Simulation summary

* monoclinic K2Hg2SO3Cl4 (space group P2_1/m): r2SCAN+D3(BJ) computed maximum gap around the Fermi energy 2.829 eV, computed HOMO-LUMO gap 2.829 eV
* Pt4S3Se5, Sb-for-Pt substitution (site 3 of 4) in a sheet, 1/12 substitution: HSE06 hybrid DFT computed maximum gap around the Fermi energy 1.649 eV, computed HOMO-LUMO gap 0.000 eV